With r2SCAN, we obtain for α-ZnP2 (P43212) (-1.5% uniaxial strain along [001]) a mean strain normal to the load axis of 0.413 %.
With PET-MAD-S 1.6 (machine-learned potential), we obtain for C2 Ge1 Mg1 Mo4 (P-6m2) a cell volume per atom of 14 Å³/atom.
Calculations on wurtzite AlN (P63mc) (+1% uniaxial strain along [0001]) with LDA yield a strain energy of 1.080 meV atom⁻¹ and an applied uniaxial stress (σ > 0 for tension) of 3.433 GPa.
With LDA, we obtain for Sr2H2BrI (P4mm) a lowest zone-center optical phonon frequency (negative if imaginary) of 76.37 cm^-1, a mean clamped-ion dielectric constant of 4.545, an orientationally averaged refractive index in the long-wavelength limit of 2.132 and a double refraction (n$_e$ − n$_o$) of 0.021.
With optB88-vdW, we obtain for NaAg3ZrSe4 (P-43m) (+2% biaxial strain in the (111) plane) a calculated E$_g$ of 1.0 eV.
With PBEsol, we obtain for Ag2 O3 (Fdd2) (biaxial ε$_∥$ = -3%, (100) plane) a strain energy of 11.98 meV atom⁻¹ and a direction-averaged in-plane stress σ$_{ip}$ (positive for tension) of -5.329 GPa.
Calculations on Au1 Mo1 Zr2 (Fm-3m) (+3% (001) biaxial strain, out-of-plane dimension fixed) with PET-OMat-S (machine-learned potential) yield a strain energy of 31.69 meV atom⁻¹ and a direction-averaged in-plane stress σ$_{ip}$ (positive for tension) of 8.250 GPa.
With mTASK, we obtain for Bi3 K1 Mg4 (R-3m) an electron effective mass of 0.15 m₀.
Calculations on Cu1 Mg1 Pt1 Sc1 (P4mm) with PBEsol yield an electrical resistivity at 300 K of 15 μΩ cm.
With rev-vdW-DF2, we obtain for Hf1 S5 Se1 Ti2 (P3m1) a cell volume per atom of 21 Å³/atom.
With r2SCAN, we obtain for Cs3 F1 O4 (I4/mmm) (remark: without LO-TO splitting) a top zone-centre optical mode of 1213 cm^-1.
Calculations on Cl1 I2 K3 (P-3m1) with HSE06 yield a calculated E$_g$ of 4.8 eV.